DFT results

Crystal & Space group & Functional & Remark & Energy of mixing ΔE$_{mix}$ (reference states: Ga$_2$O$_3$ and Al$_2$O$_3$, both in space group C2/m) [meV/atom] \\
\hline
ordered Al$_{1.5}$Ga$_{0.5}$O$_3$ & Cm & LAK & doubtful: it includes the strain energy of another functional's geometry & 10.81 \\
β-AlGaO$_3$ & C2/m & GGA-PBE & - & 18.02 \\
AlGa3O6 & Cm & r2SCAN meta-GGA & doubtful: it includes the strain energy of another functional's geometry & 10.20 \\